Formula & Symmetry & System & Functional & Remark & Result \\
\hline
HfTi$_{2}$S$_{5}$Se & P3m1, trigonal & - & DFT (LDA) & - & near-Fermi-level density of states (DOS, window half-width ≈ 0.2 eV) 0.176 states/eV per atom \\
LaZnGa3 & I-4m2 & - & DFT (LDA) & - & near-Fermi-level density of states (DOS, window half-width ≈ 0.2 eV) 0.256 states/eV per atom \\
LaCuAlSi$_{2}$ & I-4m2, tetragonal & - & v2-sregTM & - & near-Fermi-level density of states (DOS, window half-width ≈ 0.2 eV) 0.416 states/eV per atom \\
L12-ordered AgCu$_{3}$ & - & - & DFT-PBEsol & doubtful & near-Fermi-level density of states (DOS, window half-width ≈ 0.2 eV) 0.334 states/eV per atom; average electron speed at the Fermi level 8.859 10⁵ m/s \\
InScCu$_{2}$O$_{2}$Te$_{2}$ & P4mm, tetragonal & 15 GPa & HSEsol & - & near-Fermi-level density of states (DOS, window half-width ≈ 0.2 eV) 0.166 states/eV per atom \\
ZrTaC$_{2}$ & R-3m, rhombohedral & - & DFT-PBEsol & - & near-Fermi-level density of states (DOS, window half-width ≈ 0.2 eV) 0.284 states/eV per atom; average electron speed at the Fermi level 7.226 10⁵ m/s; direction-averaged ω$_{p}$ 6.058 eV; basal-plane Drude plasma energy ħω_p 5.912 eV; intraband plasma frequency ω$_{p}$ (E ∥ c) 6.338 eV; orientationally averaged ρλ figure of merit 10.40 10⁻¹⁶ Ω m² \\
Nb2CuSn & P4/mmm & - & LAK & - & near-Fermi-level density of states (DOS, window half-width ≈ 0.2 eV) 0.428 states/eV per atom \\
BaPdGeSi₂ & I4mm, #107 & - & rSCAN & - & near-Fermi-level density of states (DOS, window half-width ≈ 0.2 eV) 0.338 states/eV per atom \\